Simulation summary

CuPtF6 (space group P-1) / DFT (r2SCAN) / hole effective mass at 17° from the normal to the bc plane 24 m_0 / hole effective mass at 14° from the b axis 36 m_0